Simulation summary

* Al₄Mg₈Ca [C2/m, #12], neutral antisite Ca on the Al sublattice (CaAl), 26-atom supercell, referenced to the pure elements: SevenNet-0 (machine-learned potential) defect formation enthalpy ΔH_f 0.7 eV
* Al₄Ga₃P₂As₅ [R3m, #160], neutral interstitial Ga (Gaᵢ), 56-atom supercell, referenced to the pure elements: r²SCAN (remark: doubtful) defect formation enthalpy ΔH_f 3.5 eV